{"formula": "NaScAs2O7", "sg": "#5", "case": "Sn at the As position (Sn_As), x_Sn = 25%", "xc": "DD-RSH-CAM", "calculated gap between filled and empty levels [eV]": 5.415, "net spin moment of the cell [μB]": 1, "largest spin moment on one atom [μB]": 0.785}
{"formula": "ordered Cd1.5Zn0.5SnO4", "sg": "#6", "case": "neutral Sn-site vacancy (V_Sn) (site 2 of 2), 28-site supercell", "xc": "HSE06", "remark": "doubtful: the k-points may have missed a band edge, or a crossing of bands", "calculated gap between filled and empty levels [eV]": 0.000}
{"formula": "InSb5Te9", "sg": "#156", "case": "neutral Te-site vacancy (V_Te) (site 5 of 9), 45-site supercell", "xc": "TPSS", "calculated gap between filled and empty levels [eV]": 0.000}
{"formula": "HgZn2Se2Te", "sg": "#156", "xc": "LDA", "calculated gap between filled and empty levels [eV]": 0.000}
{"formula": "AgGaSTe", "sg": "#24", "case": "Ge at the Ga position (Ge_Ga), x_Ge = 25%", "xc": "PBEsol", "calculated gap between filled and empty levels [eV]": 0.000}
{"formula": "ordered In0.8Al0.2Sb", "sg": "#82", "case": "Ti at the Al position (Ti_Al), 1 out of 4", "xc": "vdW-DF2", "remark": "doubtful: the moment doesn't fit the electron count, so bands are partly filled on this k-mesh", "calculated gap between filled and empty levels [eV]": 0.000}
{"formula": "In6N3PAs2", "sg": "#8", "case": "C at the N position (C_N) (site 2 of 3), 1 out of 9", "xc": "LDA", "calculated gap between filled and empty levels [eV]": 0.000}
{"formula": "In2Ga3AlSb6", "sg": "P-4m2", "xc": "PBEsol+D3(BJ)", "calculated gap between filled and empty levels [eV]": 0.000}
{"formula": "kaliochalcite (KH3Cu2S2O10)", "case": "Au at the Cu position (Au_Cu), 1 out of 4", "xc": "DSH", "calculated gap between filled and empty levels [eV]": 4.369, "largest spin moment on one atom [μB]": 0.900}
{"formula": "InGaZnO4", "sg": "R3m", "case": "Mn substituting for Zn, 1 in 4", "xc": "r²SCAN+rVV10", "calculated gap between filled and empty levels [eV]": 0.085}
{"formula": "Ge11Si", "sg": "#157", "case": "neutral interstitial Li atom (Li_i), 72-site supercell", "xc": "GFN1-xTB (tight binding)", "calculated gap between filled and empty levels [eV]": 0.000}
{"formula": "chalcopyrite CuInSe2", "case": "Sb at the In position (Sb_In), 1 out of 8", "xc": "BEEF-vdW", "calculated gap between filled and empty levels [eV]": 0.000}
{"formula": "TiS2", "sg": "#141", "case": "Zr at the Ti position (Zr_Ti), 1 out of 8", "xc": "PBEsol", "calculated gap between filled and empty levels [eV]": 0.000}
{"formula": "HfSnSSe3", "sg": "#156", "case": "As at the S position (As_S) (next to 3 Sn), 1 out of 6", "xc": "rVV10", "calculated gap between filled and empty levels [eV]": 0.000}
{"formula": "SnSi6", "sg": "#160", "case": "Ga at the Si position (Ga_Si) (site 7 of 12), x_Ga = 8.33%", "xc": "LDA", "calculated gap between filled and empty levels [eV]": 0.000}
{"formula": "AcRhH6", "sg": "#166", "case": "Ti at the Rh position (Ti_Rh), 1 out of 4", "xc": "DD-r²SCANH", "calculated gap between filled and empty levels [eV]": 2.140, "net spin moment of the cell [μB]": 1, "largest spin moment on one atom [μB]": 0.786}
{"formula": "wurtzite MgSe", "case": "Pt at the Mg position (Pt_Mg), 1 out of 24", "xc": "r2SCAN", "calculated gap between filled and empty levels [eV]": 0.711}
{"formula": "ordered In0.8Al0.2P0.4Sb0.6", "sg": "#1", "case": "neutral interstitial H atom (H_i), 30-site supercell", "xc": "PBEsol+D3(BJ)", "calculated gap between filled and empty levels [eV]": 0.000}
{"formula": "In4NAs3", "sg": "P21", "case": "Sn substituting for In (site 2 of 4), 1 in 16", "xc": "HSE06", "remark": "doubtful: the moment doesn't fit the electron count, so bands are partly filled on this k-mesh", "calculated gap between filled and empty levels [eV]": 0.000, "net spin moment of the cell [μB]": 0.750, "largest spin moment on one atom [μB]": 0.115}
{"formula": "LiNbO3-type ZnTiO3", "sg": "R3c", "case": "Mn substituting for Zn, 12.5% Mn", "xc": "PBEsol", "calculated gap between filled and empty levels [eV]": 1.006}
{"formula": "InAl4P4Sb", "sg": "R3m", "case": "neutral P vacancy (site 4 of 4), 40-atom cell", "xc": "HSE06", "calculated gap between filled and empty levels [eV]": 0.000}
{"formula": "chalcopyrite-type CuPN2", "case": "Rh at the P position (Rh_P), x_Rh = 25%", "xc": "DSH", "calculated gap between filled and empty levels [eV]": 1.601}
{"formula": "PtSi4P4", "sg": "#1", "xc": "LDA", "calculated gap between filled and empty levels [eV]": 0.000}
{"formula": "ordered In0.25Ga0.75P0.75As0.25", "sg": "#8", "case": "neutral P-on-Ga antisite defect (P_Ga) (site 1 of 4), 32-site supercell", "xc": "PBEsol0", "calculated gap between filled and empty levels [eV]": 1.364}
{"formula": "Rb2As3", "sg": "#69", "case": "neutral As-site vacancy (V_As) (site 2 of 2), 30-site supercell", "xc": "HSE06", "calculated gap between filled and empty levels [eV]": 0.356, "net spin moment of the cell [μB]": 1, "largest spin moment on one atom [μB]": 0.165}
{"formula": "NaCdSb", "sg": "#129", "case": "Hg at the Cd position (Hg_Cd), 1 out of 8", "xc": "v2-sregTM", "calculated gap between filled and empty levels [eV]": 0.000}
{"formula": "Hg2Zn5S4Se3", "sg": "#8", "case": "neutral S-site vacancy (V_S) (site 2 of 4), 42-site supercell", "xc": "N12", "calculated gap between filled and empty levels [eV]": 0.192}
{"formula": "Th3P4-type Th3As4", "case": "Ge at the As position (Ge_As), 1 out of 16", "xc": "HSE06", "calculated gap between filled and empty levels [eV]": 0.000}
{"formula": "Hf6In2S", "sg": "Fm-3m", "case": "Zn substituting for In, 1 in 8", "xc": "PBEsol", "calculated gap between filled and empty levels [eV]": 0.000}
{"formula": "ordered GaP0.25As0.5Sb0.25", "sg": "#6", "case": "neutral Ga-site vacancy (V_Ga) (next to 3 As and 1 Sb), 32-site supercell", "xc": "optPBE-vdW", "calculated gap between filled and empty levels [eV]": 0.000}
{"formula": "chalcopyrite AgInSe2", "sg": "I-42d", "case": "Si substituting for Ag, 1 in 10", "xc": "r²SCAN+D3(BJ)", "calculated gap between filled and empty levels [eV]": 0.000}
{"formula": "SnGe6S3Te4", "sg": "Cm", "xc": "TM", "calculated gap between filled and empty levels [eV]": 0.178}